Simulation summary

Formula	Space group	Functional	Calculated band gap [eV]
Cs$_{2}$SrU$_{2}$S$_{7}$ (cesium strontium uranium sulfide)	I4/mmm	HSE06 hybrid DFT	2.0
GeAsTe$_{3}$	P$\bar{3}$1m	HSE06 hybrid DFT	0.7